First-principles data

According to DFT (r2SCAN), TlPt2Se3 (P-3m1) (at 600 K) has a median mean free path Λ of thermal energy carriers of 16 nm, a median v$_{g}$ (heat carriers) of 1.5 km/s and a median heat-carrier lifetime of 10 ps. According to hybrid DFT (HSE06), ZnO (P63mc) has an ε$_{∞}$ of 3.78, a real part of the refractive index of 1.94, a linear birefringence of 0.004, a below-bandgap Fresnel reflectance of 0.103 and an electronic part of the polarisability (α$_{el}$) of 2.71 Å³ per formula unit. As measured, ZnO (hexagonal, P63mc) has a size of the birefringence of 0.016 (at 589 nm). As measured, ZnO (wurtzite, P63mc) has an electronic permittivity of 3.75 and a refractive index of 2 (300 K). At the DFT (r2SCAN) level, TlCuPO$_{4}$ (C2/c) (at 600 K) shows a κ$_{lat}$ (a axis) of 0.72 W/m-K, a lattice contribution to the b-axis thermal conductivity of 1.0 W/m-K and a lattice part of the thermal conductivity along c of 0.55 W/m-K. According to r2SCAN+U, Cs$_{4}$CdNi$_{3}$F$_{12}$ (R$\bar{3}$m) has a ΔH$_{f}$ of -2.66 eV/atom.